DFT results

formula; space group; case; functional; result
RuAl2(1 1 0); I4/mmm; film thickness 8.9 Å; DFT (PBE); "mean nearest-neighbor separation 2.571 Å; film thickness (nucleus to nucleus) 6.766 Å; minimum atomic pair distance r_min 2.532 Å"
Ti4CN3; P-3m1; -; DFT (PBEsol); near-Fermi-level density of states (DOS, window half-width ≈ 0.4 eV) 0.284 states/eV per atom